Computed values

| Crystal | System | Method | Remark | Dissociation energy at 0 K [eV] |
|---|---|---|---|---|
| the gas-phase dissociation TaClBr3⁻ → TaClBr2 + Br⁻ | - | ωB97M-V//ωB97X-D3(BJ) | not checked against measurements; a ground state's spin is unsure | 2.62 |
| F⁺ elimination from Ta(CF₃)F₄⁺ in vacuum to yield Ta(CF₃)F₃ | - | ωB97M-V//ωB97X-D3(BJ) | not checked against measurements | 13.50 |
| bond cleavage in isolated SiH₃(NCO)⁻ giving SiH₃ + NCO⁻ | - | ωB97M-V//ωB97X-D3(BJ) | not checked against measurements; the ion is at best metastable | 1.11 |
| gas-phase dissociation Ru(EtCp)Me(CO)2⁻ → Ru(EtCp)Me(CO)⁻ + CO | - | ωB97M-V//ωB97X-D3(BJ) | not checked against measurements | 0.71 |
| gas-phase dissociation ZrMe3⁻ → ZrMe2 + CH3⁻ | - | ωB97M-V//ωB97X-D3(BJ) | not checked against measurements; a ground state's spin is unsure | 3.61 |
| gas-phase dissociation BH2(SMe)⁺ → BH(SMe) + H⁺ | - | ωB97M-V//ωB97X-D3(BJ) | not checked against measurements | 8.22 |
| F⁺ elimination from WH₂F₃⁺ in vacuum to yield WH₂F₂ | - | ωB97M-V//ωB97X-D3(BJ) | not checked against measurements; a ground state's spin is unsure | 13.46 |
| gas-phase reaction Mg(CF₃)₂⁻ → Mg(CF₃)⁻ + CF₃ | - | ωB97M-V//ωB97X-D3(BJ) | not checked against measurements | 2.55 |
| the gas-phase dissociation ZrCpCl3⁺ → ZrCpCl2 + Cl⁺ | - | ωB97M-V//ωB97X-D3(BJ) | not checked against measurements | 8.37 |
| H atom loss from gas-phase LaH₂(OH)⁻ to give LaH(OH)⁻ | - | ωB97M-V//ωB97X-D3(BJ) | not checked against measurements | 2.84 |
| gas-phase reaction LaCl₂(SH)⁻ → LaCl₂⁻ + SH | - | ωB97M-V//ωB97X-D3(BJ) | not checked against measurements | 4.07 |
| gas-phase dissociation ZnCp2⁺ → ZnCp + Cp⁺ | - | ωB97M-V//ωB97X-D3(BJ) | not checked against measurements | 3.35 |
| gas-phase dissociation Ti(NMe2)(OH)3⁺ → Ti(NMe2)(OH)2 + OH⁺ | - | ωB97M-V//ωB97X-D3(BJ) | not checked against measurements | 9.93 |
| gas-phase dissociation MoCpMe(CO)⁺ → MoMe(CO) + Cp⁺ | - | ωB97M-V//ωB97X-D3(BJ) | not checked against measurements | 6.00 |
| reaction SnH₂(NH₂)⁺(g) → SnH₂(g) + NH₂⁺(g) | - | ωB97M-V//ωB97X-D3(BJ) | not checked against measurements | 6.28 |
| gas-phase dissociation Sn(NMe2)2⁺ → Sn(NMe2) + NMe2⁺ | - | ωB97M-V//ωB97X-D3(BJ) | not checked against measurements; a ground state's spin is unsure; the ion is taken intact, though it has a lower isomer | 4.22 |
| the gas-phase dissociation RuCp(CO)2⁺ → Ru(CO)2⁺ + Cp | - | ωB97M-V//ωB97X-D3(BJ) | not checked against measurements | 4.59 |
| the gas-phase dissociation Ni(EtCp)⁺ → Ni + EtCp⁺ | - | ωB97M-V//ωB97X-D3(BJ) | not checked against measurements; unsure, as CCSD(T) disagrees; a ground state's spin is unsure | 4.06 |
| the gas-phase dissociation SiHFClBr⁻ → SiHClBr + F⁻ | - | ωB97M-V//ωB97X-D3(BJ) | not checked against measurements | 3.72 |
| gas-phase dissociation Hdmae⁺ → NMe2 + CH2CH2OH⁺ (rearranged) | parent molecule: 2-dimethylaminoethanol | ωB97M-V//ωB97X-D3(BJ) | not checked against measurements | 2.08 |
| the gas-phase dissociation TaF4(NH2)⁺ → TaF3(NH2)⁺ + F | - | ωB97M-V//ωB97X-D3(BJ) | not checked against measurements | 3.00 |
| reaction HOCH₂CH₂OH⁺(g) → CH₂CH₂OH(g) + OH⁺(g) | parent molecule: ethylene glycol | ωB97M-V//ωB97X-D3(BJ) | not checked against measurements | 7.52 |
| FeOCl₂⁻(g) → FeOCl(g) + Cl⁻(g) | - | ωB97M-V//ωB97X-D3(BJ) | not checked against measurements; the double hybrid and the other functionals disagree; a ground state's spin is unsure | 2.87 |
| TeHF⁻(g) → TeH(g) + F⁻(g) | - | ωB97M-V//ωB97X-D3(BJ) | not checked against measurements | 1.20 |